| formula | space group | case | functional | remark | formation energy from the elements [eV atom⁻¹] | measured |
|---|---|---|---|---|---|---|
| Hf₂V₂C₃N | R3̄m | - | DFT (r2SCAN) | - | -1.02 | - |
| TiV₂NiSi₂ | R3̄m | - | TM | doubtful: it includes the strain energy of another functional's geometry | -0.04 | - |
| ordered Cd₀.₈Mg₀.₂Se | I4̄ | - | DFT (r2SCAN) | - | -0.90 | - |
| Fe₆BP₂ | P6̄2m | FM spin arrangement | DFT-PBEsol | - | -0.45 | - |
| BaCuSi | P6₃/mmc | - | MACE-MPA-0 (machine-learned potential) | - | -0.26 | - |
| ScAuCd | P4/mmm | - | TM | - | -0.46 | - |
| SnGeSeTe | R3m | - | mBEEF | - | -0.16 | - |
| Mg₃As₂O₈ | Cmce | - | WC | doubtful: it includes the strain energy of another functional's geometry | -1.95 | Mg3As2O8 (phase not stated): formation enthalpy = -3059.8 kJ/mol, or -2.4394 eV/atom (single crystal, 298.15 K) |